Simulation summary

## YbMnSb2 in P4/nmm, Fe_Mn defect, 1/8 substitution
HSE06 hybrid DFT results
remark: doubtful: the pseudopotential, basis or grid may have caused an error; 4f moments left out
net spin magnetic moment per cell: 3.25 Bohr magnetons
largest atomic spin magnetic moment: 4.267 Bohr magnetons

## nickel(II) tungstate in P2/c, Ru_Ni defect, 1/4 substitution
r²SCAN+rVV10 results
remark: not the ground state
net spin magnetic moment per cell: 6 Bohr magnetons
largest atomic spin magnetic moment: 1.659 Bohr magnetons

## InAl3PAs3 in R3m, Ti_In defect, 1/4 substitution
vdW-DF-cx results
net spin magnetic moment per cell: 1 Bohr magnetons
largest atomic spin magnetic moment: 0.761 Bohr magnetons

## Rb2ScAgF6 in R-3, Mn_Sc defect, 1/4 substitution
r2SCAN meta-GGA results
net spin magnetic moment per cell: 4 Bohr magnetons
largest atomic spin magnetic moment: 3.474 Bohr magnetons

## SrReO3 in C2/m, Nb_Re defect, 1/6 substitution
DFT (PBEsol) results
net spin magnetic moment per cell: 2 Bohr magnetons
largest atomic spin magnetic moment: 0.550 Bohr magnetons

## Cs3RbCu2P2 in Pm, Va_Rb^{0} defect, supercell size: 32 atoms
DFT-LDA results
remark: doubtful: the moment doesn't fit the electron count, so bands are partly filled on this k-mesh
net spin magnetic moment per cell: 0.739 Bohr magnetons
largest atomic spin magnetic moment: 0.030 Bohr magnetons

## Mg3CdF8 in Cmmm, Va_Mg^{0} defect (site 2 of 2), supercell size: 24 atoms
WC results
net spin magnetic moment per cell: 2 Bohr magnetons
largest atomic spin magnetic moment: 0.271 Bohr magnetons

## Ba3Sc2WO9 in P-3m1, Va_O^{0} defect (next to 1 W), supercell size: 30 atoms
DFT (PBEsol) results
remark: doubtful: the moment doesn't fit the electron count, so bands are partly filled on this k-mesh
net spin magnetic moment per cell: 0.745 Bohr magnetons
largest atomic spin magnetic moment: 0.094 Bohr magnetons

## Ti2VO5 in C2/c, O_i^{0} defect, supercell size: 32 atoms
MS0 results
net spin magnetic moment per cell: 10 Bohr magnetons
largest atomic spin magnetic moment: 2.141 Bohr magnetons

## Ba2GeP2 in P21/c, In substituting for Ge, 1 in 8
r²SCAN+D3(BJ) results
net spin magnetic moment per cell: 1 Bohr magnetons
largest atomic spin magnetic moment: 0.083 Bohr magnetons

## MgS in Pmmn, neutral Mg vacancy (site 2 of 2), 72-atom cell
r2SCAN meta-GGA results
net spin magnetic moment per cell: 2 Bohr magnetons
largest atomic spin magnetic moment: 0.390 Bohr magnetons

## SrHgGeSe4 in Ama2, P_Se defect (site 1 of 3), 1/16 substitution
DD-r²SCANH results
net spin magnetic moment per cell: 1 Bohr magnetons
largest atomic spin magnetic moment: 0.340 Bohr magnetons

## Bi4Ta2O11 in P-1, Hf_Ta defect (site 1 of 2), 1/4 substitution
SCAN results
net spin magnetic moment per cell: 1 Bohr magnetons
largest atomic spin magnetic moment: 0.164 Bohr magnetons

## In3Ga5N8 in Pm, neutral N interstitial, 32-atom cell
r²SCAN+D3(BJ)-ATM results
net spin magnetic moment per cell: 1 Bohr magnetons
largest atomic spin magnetic moment: 0.257 Bohr magnetons

## La2MnCo3As4 in P-4m2, P_As defect (site 2 of 3), 1/16 substitution
r2SCAN meta-GGA results
remark: not the ground state
net spin magnetic moment per cell: 20.94 Bohr magnetons

## SrGaAlS4 in P4/nbm, Sn_Al defect, 1/4 substitution
r2SCAN meta-GGA results
net spin magnetic moment per cell: 1 Bohr magnetons
largest atomic spin magnetic moment: 0.185 Bohr magnetons

## Mo2VSe2Te4 in P3m1, As_Se defect (site 1 of 2), 1/8 substitution
rVV10 results
remark: doubtful: the moment doesn't fit the electron count, so bands are partly filled on this k-mesh
net spin magnetic moment per cell: 2.875 Bohr magnetons
largest atomic spin magnetic moment: 1.074 Bohr magnetons

## copper zinc silicon selenide in Pmn2_1, Bi_Si defect, 1/4 substitution
r²SCAN+rVV10 results
net spin magnetic moment per cell: 0.926 Bohr magnetons
largest atomic spin magnetic moment: 0.104 Bohr magnetons

## BFN in P4/mmm, Ta_Nb defect, 1/4 substitution
HSE12 results
remark: not the ground state
net spin magnetic moment per cell: 20 Bohr magnetons
largest atomic spin magnetic moment: 4.245 Bohr magnetons

## Cs2LiCoC6N6 in Fm-3m, neutral N-on-C antisite, 32-atom cell
TASK results
net spin magnetic moment per cell: 0.998 Bohr magnetons
largest atomic spin magnetic moment: 0.777 Bohr magnetons

## CsNa2As in Pmmn, Va_As^{0} defect, supercell size: 32 atoms
MS0 results
net spin magnetic moment per cell: 1 Bohr magnetons
largest atomic spin magnetic moment: 0.019 Bohr magnetons

## Zn2SeTe in P3m1, Bi_Te defect (site 4 of 4), 1/12 substitution
r²SCAN+D3(BJ)-ATM results
remark: doubtful: the moment doesn't fit the electron count, so bands are partly filled on this k-mesh
net spin magnetic moment per cell: 0.556 Bohr magnetons
largest atomic spin magnetic moment: 0.108 Bohr magnetons

## wurtzite AlN in P63mc, Ni substituting for Al, 1 in 36
DFT-LDA results
net spin magnetic moment per cell: 3 Bohr magnetons
largest atomic spin magnetic moment: 1.646 Bohr magnetons

## MgZrF6 in Fm-3m, Lu substituting for Zr, 1 in 4
r2SCAN meta-GGA results
net spin magnetic moment per cell: 1 Bohr magnetons
largest atomic spin magnetic moment: 0.207 Bohr magnetons

## InGa3Al2N6 in P2, Va_Ga^{0} defect (site 2 of 2), supercell size: 24 atoms
DFT (PBEsol) results
remark: doubtful: it relaxed to a cell whose proportions differ from the given one's by over 8%
net spin magnetic moment per cell: 3 Bohr magnetons
largest atomic spin magnetic moment: 0.465 Bohr magnetons

## 4H-zinc sulphide, zinc-site vanadium (site 2 of 2), 1/16 substitution
DFT (PBEsol) results
net spin magnetic moment per cell: 3 Bohr magnetons
largest atomic spin magnetic moment: 2.218 Bohr magnetons

## copper zinc tin sulfide in I-42m, Pt_Zn defect, 1/4 substitution
r²SCAN+rVV10 results
remark: doubtful: the moment doesn't fit the electron count, so bands are partly filled on this k-mesh
net spin magnetic moment per cell: 0.645 Bohr magnetons
largest atomic spin magnetic moment: 0.190 Bohr magnetons

## cristobalite-like germanium diselenide in I-42d, Zn_Ge defect, Zn doping level: 10%
DFT (PBEsol) results
remark: doubtful: the moment doesn't fit the electron count, so bands are partly filled on this k-mesh
net spin magnetic moment per cell: 1.064 Bohr magnetons
largest atomic spin magnetic moment: 0.093 Bohr magnetons

## AgC4NH3I in P-1, Al substituting for C (site 3 of 4), 1 in 16
rVV10 results
net spin magnetic moment per cell: 1 Bohr magnetons
largest atomic spin magnetic moment: 0.171 Bohr magnetons

## zirconium trisulfide in P2_1/m, Cu_S defect (site 1 of 3), 1/24 substitution
DFT-LDA results
remark: doubtful
net spin magnetic moment per cell: 0.021 Bohr magnetons
largest atomic spin magnetic moment: 0.003 Bohr magnetons

## TiAuAl in F-43m, Sc_Ti defect, 1/8 substitution
DFT (PBEsol) results
net spin magnetic moment per cell: 1 Bohr magnetons
largest atomic spin magnetic moment: 0.085 Bohr magnetons

## MgHgS2 in I-42d, As_S defect, 1/16 substitution
r2SCAN meta-GGA results
remark: doubtful
net spin magnetic moment per cell: 0.111 Bohr magnetons
largest atomic spin magnetic moment: 0.042 Bohr magnetons